Calculated properties

| crystal | symmetry | system | theory | result | lab value |
|---|---|---|---|---|---|
| HfTaNbCu | F-43m, no. 216 | on the lattice of HfTaNbIr | HSE06 | density of electronic states g(E) within roughly 0.2 eV on either side of the Fermi level 0.657 states/eV per atom; mean magnitude of the group velocity on the Fermi surface 4.289 10⁵ m/s | - |
| Cs2NaCaF6 | Fm-3m, no. 225 | at 6 GPa | PBEsol | density of electronic states g(E) within roughly 0.2 eV on either side of the Fermi level 1.758 states/eV per atom | - |
| V2MoN3 | R32, no. 155 | on the lattice of Ta2MoN3 | HSE12s | density of electronic states g(E) within roughly 0.2 eV on either side of the Fermi level 0.364 states/eV per atom | - |
| ordered SrRu2SiAs0.5P0.5 | Amm2, no. 38 | -3% uniaxial strain along [010] | HSE06 | density of electronic states g(E) within roughly 0.2 eV on either side of the Fermi level 0.352 states/eV per atom; uniaxial tensile stress (negative in compression) -8.591 GPa | - |
| ordered Ge0.5Si3.5C | R3m, no. 160 | - | SG4 | density of electronic states g(E) within roughly 0.2 eV on either side of the Fermi level 0.136 states/eV per atom | - |
| IrNi | P4/mmm | on the lattice of IrRh | HSE06 | density of electronic states g(E) within roughly 0.2 eV on either side of the Fermi level 0.647 states/eV per atom; spin polarisation in the vicinity of the Fermi level -46.22 %; maximum local spin moment 1.190 Bohr magnetons | - |
| Ge3C | P-3m1, no. 164 | on the lattice of Si3C | HSE06 | density of electronic states g(E) within roughly 0.2 eV on either side of the Fermi level 0.132 states/eV per atom | - |
| LaNi4Ga | Cmmm, no. 65 | - | HSE12s+SOC | density of electronic states g(E) within roughly 0.2 eV on either side of the Fermi level 0.262 states/eV per atom | - |
| BaAsSi | P-6m2, no. 187 | - | AM05 | density of electronic states g(E) within roughly 0.2 eV on either side of the Fermi level 0.498 states/eV per atom; mean magnitude of the group velocity on the Fermi surface 6.410 10⁵ m/s | - |
| Nb2Al | Fmmm, no. 69 | - | LDA (VWN) | density of electronic states g(E) within roughly 0.2 eV on either side of the Fermi level 0.818 states/eV per atom; mean magnitude of the group velocity on the Fermi surface 4.269 10⁵ m/s | - |
| NbRh2Zn | P4/mmm, no. 123 | - | vdW-DF2 | density of electronic states g(E) within roughly 0.2 eV on either side of the Fermi level 0.893 states/eV per atom; mean magnitude of the group velocity on the Fermi surface 4.398 10⁵ m/s; Voigt–Reuss–Hill shear modulus 42.36 GPa; modulus of elasticity (Hill average) 115.8 GPa; elastic constant C11 185.8 GPa; elastic constant C12 121.7 GPa | - |
| CoPt | R-3m | - | optB86b-vdW | density of electronic states g(E) within roughly 0.2 eV on either side of the Fermi level 1.036 states/eV per atom; mean magnitude of the group velocity on the Fermi surface 3.758 10⁵ m/s; spin polarisation in the vicinity of the Fermi level -51.59 %; maximum local spin moment 1.808 Bohr magnetons | CoPt (CuAuI type, P4/mmm): ordered moment = 1.6 μB (for Co, ordered) |